Computed values

At the r2SCAN level, the Sn5Ni5Nb4 (1 2 1) surface (space group I-4) (no spin) (remark: may be polar) shows a surface energy of 1.85 J m⁻².
At the r2SCAN level, the Al4Fe3Tc2 (10-13) surface (space group P-3m1) shows a surface energy of 1.97 J m⁻².
According to r2SCAN+D4, GeSb2Se4 (space group R3m) has a bulk modulus B of 33 GPa.
According to PBE0, In7NiSi4F24 (space group P-42m) has a cell volume per atom of 18.8 Å³ per atom.
According to HSE06, Ra2Sb2O7 (space group P-1) has a calculated min. direct gap of 3.95 eV.
At the r2SCAN+rVV10 level, Hf2TiC2 (space group Fddd) shows a formation energy per atom of -0.92 eV atom⁻¹.
At the r2SCAN+rVV10 level, the Al2Ni3Ca (20-21) surface (space group P6/mmm) (no spin) shows a surface energy of 1.85 J m⁻².
At the r2SCAN level, Th2C2S (space group C2/c) shows a total magnetic moment per atom of 0.00 μB per atom.
At the the RPA on parting layers (on PBEsol's orbitals, with r2SCAN+D4's spacing and relaxation) level, Bi2TeS2 (space group R3m) shows an exfoliation energy in the random phase approximation of 19.7 meV/Å².
At the r2SCAN+U level, V2In2O7 (space group C2/m) (remark: the magnetic order is undecided) shows a largest atom-resolved magnetic moment of 0.87 μB, a saturation magnetisation μ_0M_s of 0.16 T and a ferromagnetic stabilization energy relative to the lowest competing magnetic order of 0.0 meV per magnetic atom.
According to the study of adsorption in HSE06+D4 (starting from r2SCAN's structures), the In5CuTe8 (1 2 1) surface (space group C2) (slab: large) has an energy of adsorption of CO from the D4-corrected HSE06 hybrid functional of -0.77 eV.
At the r2SCAN+D4 level, samarium tritelluride (SmTe3) (space group Cmcm) shows a cell volume per atom of 30.9 Å³ per atom.
At the r2SCAN level, Ba4NaB3N6 (space group Im-3m) shows a modulus of elasticity in shear of 32 GPa and a Young's modulus of 83 GPa.
According to HSE06, Ba2SiO4 (space group Pnma) has a calculated energy gap of 4.55 eV.
According to the study of adsorption in the RPA (on RPBE's orbitals and structures), the CuNiEr2 (0 0 1) surface (space group Amm2) has a RPA energy of CO bound to a single surface atom minus that at its lowest-energy other site of 0.41 eV.
At the LDA level, the antiperovskite CdNi3N (1 0 0) surface (no spin) shows a surface energy of 1.68 J m⁻².